Within r2SCAN meta-GGA, an O atom (bonded to 2 In, 1 Ga and 1 Zn; 2.87 Å from the defect) at an O vacancy holding one H (charge +1; as H on metal; the missing O was bonded to 2 In and 1 Zn; nearest metals Zn at 1.8 Å, In at 2.1 Å, In at 2.1 Å, Ga at 3.3 Å and Zn at 3.5 Å) in a-InGaZnO4 obtained at a quenching rate of 3 K ps⁻¹ (remark: not checked against measurements; a learned potential made the glass; without the cell's charged background, about 0.2 eV higher per unit of positive charge; with the core hole its sign may differ) is found to have a ΔE_B(O 1s, initial state) with respect to the pristine-film O average of 0.66 eV and an O 1s BE shift (initial state only, same atom, defective minus pristine) of 0.23 eV.